Computed values

- Ni5Au (P4/mmm): LDA density of states within about 0.2 eV of the Fermi level 1.670 states/eV per atom, spin polarisation near the Fermi level -75.64 %, largest spin moment on one atom 0.601 μB